At the rev-vdW-DF2 level, interstitial C in the subsurface of Ni/Si-terminated NiSi(111) (axes b < a < c, 1.3 C atoms/nm², most stable site up to 2.15 Å deep) (remark: a host atom moved far off its site) shows a vibrational wavenumber of C in the frozen host (lowest of its three modes) of 228 cm^-1, a C vibrational frequency (second highest of three modes, frozen lattice) of 454 cm^-1 and a highest of the three vibrational frequencies of C (host atoms fixed) of 624 cm^-1.

According to rev-vdW-DF2, interstitial C in the subsurface of Co/Si-terminated CoSi(100) (1.3 C atoms/nm², most stable site up to 2.15 Å deep) has a vibrational wavenumber of C in the frozen host (lowest of its three modes) of 284 cm^-1, a C vibrational frequency (second highest of three modes, frozen lattice) of 550 cm^-1 and a highest of the three vibrational frequencies of C (host atoms fixed) of 663 cm^-1.

At the rev-vdW-DF2 level, interstitial C in the Ir(100) subsurface (1.7 C atoms/nm², most stable site 2.15 to 4.3 Å deep) (remark: the real surface reconstructs, unlike this one) shows a vibrational wavenumber of C in the frozen host (lowest of its three modes) of 528 cm^-1, a C vibrational frequency (second highest of three modes, frozen lattice) of 610 cm^-1 and a highest of the three vibrational frequencies of C (host atoms fixed) of 611 cm^-1.

According to rev-vdW-DF2, subsurface interstitial C under the Ru/Si-terminated CsCl-type RuSi(110) surface (1.4 C atoms/nm², most stable site 2.15 to 4.3 Å deep) has a vibrational wavenumber of C in the frozen host (lowest of its three modes) of 561 cm^-1, a C vibrational frequency (second highest of three modes, frozen lattice) of 565 cm^-1 and a highest of the three vibrational frequencies of C (host atoms fixed) of 817 cm^-1.

According to rev-vdW-DF2, subsurface interstitial C under the Nb(110) surface (1.6 C atoms/nm², most stable site 2.15 to 4.3 Å deep) has a vibrational wavenumber of C in the frozen host (lowest of its three modes) of 528 cm^-1, a C vibrational frequency (second highest of three modes, frozen lattice) of 534 cm^-1 and a highest of the three vibrational frequencies of C (host atoms fixed) of 752 cm^-1.